Computed values

| formula | case | method | remark | molecular adsorption energy (negative if bound) [eV] |
|---|---|---|---|---|
| clean W(110) | bis(acetylacetonato)dioxomolybdenum adsorbed on a full inhibitor layer of butanethiol (bound by BuSH → C4H9S* + ½ H2; 6.1 per nm²), less one molecule per cell,, in-plane cell area 1.48 nm² | rev-vdW-DF2//r2SCAN+rVV10 | not checked against measurements; the reference layer relaxed to a lower form | -0.80 |
| TiN(100) (clean surface) | TiBr4 adsorbed on a full inhibitor layer of butanethiol (bound by BuSH → C4H9S* + ½ H2; 5.6 per nm²), in-plane cell area 1.78 nm² | r2SCAN+rVV10 | not checked against measurements; the reference layer relaxed to a lower form | -0.41 |
| aminated (001) surface of monoclinic HfO2 with bridging NH2 and OH densities of 3.8 and 3.8 nm⁻², respectively | MoO2Cl2 adsorbed on a full inhibitor layer of aniline (bound by aniline + NH2* → C6H6N* + NH3; 3.8 per nm²), less one molecule per cell,, in-plane cell area 1.06 nm² | rev-vdW-DF2//r2SCAN+rVV10 | not checked against measurements; the slab has a lower form | -1.14 |